Crystal & Space group & System & Functional & Remark & Result \\
\hline
orthorhombic Ga₅N₃S₂Se & Pmm2, no. 25 & - & PET-OMAD-S (machine-learned potential) & - & transverse speed of sound in a polycrystal 3.317 km/s; elastic Debye temperature 441.9 K \\
(101̄0)-oriented hexagonal Cu₄Ge₂Ti₃ surface & P6̄2m, no. 189 & 15.9 Å slab & DFT-PBEsol & - & density of states within about 0.2 eV of the Fermi level 0.614 states/eV per atom \\
Cu₃Se₂Tl & - & slab model of the (100) surface, thickness of about 14 Å, with substitution of the outermost Se by S & DFT-r2SCAN & - & ionization potential 3.98 eV \\
(010)-oriented monoclinic ordered Ge₀.₇₅Si₀.₂₅ surface & P2₁/m, no. 11 & H-terminated 11.8 Å slab & DFT-PBEsol & - & ionization potential 4.36 eV \\
(100)-oriented tetragonal Rh₃Ru surface & I4/mmm, no. 139 & 7.5 Å slab & DFT-HSE06 & doubtful: it includes the strain energy of another functional's geometry & surface energy 2.97 J/m2 \\
(010)-oriented orthorhombic Mo₃Ti surface & Cmmm, no. 65 & 11.2 Å slab & HSEsol & - & density of states within about 0.2 eV of the Fermi level 0.758 states/eV per atom \\
monoclinic HfS₂SnTe₂ & Cm, no. 8 & - & DFT-HSE06 & - & density of states within about 0.4 eV of the Fermi level 0.201 states/eV per atom \\
(0001)-oriented hexagonal InNi₃ surface & - & 6.2 Å slab & HSE12s & - & magnetic moment 0.70 μB/atom \\
(100)-oriented tetragonal In₃MgSr surface & I4̄m2, no. 119 & 4.7 Å slab & SCAN+rVV10 & doubtful: it includes the strain energy of another functional's geometry & surface energy 0.80 J/m2 \\
monoclinic P₆Pt₄Sr & C2/c, no. 15 & As_P (site 3 of 3), 1-in-24 replacement & DFT-HSE06 & - & computed widest gap near the Fermi level 0.794 eV; computed gap between filled and empty levels 0.794 eV \\
tetragonal AgMnS₄Zn₂ & I4̄2m, no. 121 & - & HSE12 & - & density of states within about 0.4 eV of the Fermi level 0.204 states/eV per atom; spin polarisation near the Fermi level 99.31 %; largest spin moment on one atom 4.350 μB \\
(112̄0)-oriented trigonal GeIn₂STe₂ surface & P3m1, no. 156 & 8.3 Å slab & optPBE-vdW & doubtful: it includes the strain energy of another functional's geometry & surface energy 0.20 J/m2 \\
rhombohedral Al₄CoPt₂ & R3̄m, no. 166 & V_Pt×, 28-atom cell, chemical potentials of the pure elements & DFT-r2SCAN & - & formation energy 3.74 eV \\
monoclinic CoMnS₃ & P2₁/m, no. 11 & - & DFT-PBEsol & - & volume 14.4 Å³/atom \\
Ga5PSb4 & I-4 & Sn substituting for Ga (next to 4 Sb), 1 in 20 & DFT-HSE06 & - & computed widest gap near the Fermi level 0.867 eV; computed gap between filled and empty levels 0.000 eV \\
monoclinic CaHfP₄Y₂ & P2/m, no. 10 & V_Y× (site 2 of 2), 32 atoms per supercell & MVS & - & density of states within about 0.4 eV of the Fermi level 0.330 states/eV per atom \\
tetragonal YOCl & P4/nmm & (100) surface, 5.8 Å film & DFT-r2SCAN & - & mean distance to the nearest neighbour 2.400 Å; distance between the film's outermost nuclei 4.447 Å; shortest distance between two atoms 2.170 Å \\
tetragonal Ir₅Ta₄ & I4/mmm, no. 139 & Cu_Ir (next to 6 Ir and 6 Ta), 1-in-15 replacement & PET-OMAD-S (machine-learned potential) & - & substitution energy 1.36 eV \\
cubic CoHfRuSc & F4̄3m, no. 216 & - & DFT-HSE06 & - & density of states within about 0.2 eV of the Fermi level 0.207 states/eV per atom; mean Fermi velocity 4.118 10⁵ m/s \\
(110)-oriented monoclinic BCaIr surface & C2/m, no. 12 & 10.9 Å slab & DFT-HSE06 & - & work function 3.64 eV \\
monoclinic Cl₂Sc₂SeTe & C2/c, no. 15 & - & HSE06+D3 & - & density 3.739 g/cm³; mean distance to the nearest neighbour 2.605 Å; lattice constant a 7.618 Å; lattice constant b 15.36 Å; lattice constant c 6.748 Å; β of the conventional cell 124.2 ° \\
(110)-oriented cubic CuRhSnTi surface & F4̄3m, no. 216 & 6.6 Å slab & DFT-PBEsol & - & work function 4.50 eV \\
tetragonal Au₂BaCaMg & I4̄m2, no. 119 & Cd_Mg, 1-in-5 replacement & DFT-r2SCAN & - & density of states within about 0.4 eV of the Fermi level 0.593 states/eV per atom \\
hexagonal MoSiTa & P6̄2m, no. 189 & Mn_Mo, 1-in-9 replacement & r2SCAN+rVV10 & - & substitution energy 0.37 eV \\
Ti4SnPN2 & P-6m2 & - & DFT (LDA) & - & density of states within about 0.4 eV of the Fermi level 0.532 states/eV per atom \\
cubic Au₇Bi & Fm3̄m, no. 225 & Sb_Bi, 1-in-4 replacement & DFT-HSE06 & - & substitution energy -0.20 eV \\
tetragonal La₂Pt₃Si₄V & P4̄m2, no. 115 & - & DFT-r2SCAN & - & lattice constant a 4.263 Å; lattice constant c 10.14 Å \\
tetragonal Br₂F₄Rb₂Se & I4/mmm, no. 139 & - & DD-RSH-CAM & - & computed widest gap near the Fermi level 4.037 eV; computed gap between filled and empty levels 4.037 eV \\
ScTl2InBr6 & R3 & Se substituting for Br (site 2 of 2), 1 in 18 & DFT (LDA) & - & net spin moment of the cell 0.994 μB; largest spin moment on one atom 0.408 μB \\
tetragonal ordered Ge₀.₁₂₅Si₀.₈₇₅ & I4̄2m, no. 121 & Al_Si (site 2 of 3), 1-in-28 replacement & GFN1-xTB (tight binding) & - & computed gap between filled and empty levels 0.000 eV \\
Cd2SeTe & P4/nmm & (100) surface, 4.2 Å film & DFT-r2SCAN & - & computed band gap 0.97 eV \\
Tc2P3 & C2/m & (100) surface, 15.3 Å film & DFT-PBEsol & - & density of states within about 0.2 eV of the Fermi level 0.400 states/eV per atom \\